Computed values

r2SCAN-D4//ωB97X-D3(BJ) predicts that the splitting of a free SbF4 molecule into neutral SbF3 and F fragments (remark: not checked against measurements) has a D_0 of 1.88 eV.